Calculated properties

DD-RSH-CAM run on ZrSiO4 (I41/amd), N on O's site finished: nearest-neighbour distance d_NN of N (neighbour: Si), charge -1 = 1.66 angstrom, off-center displacement of N (charge state -1) = 0.06 angstrom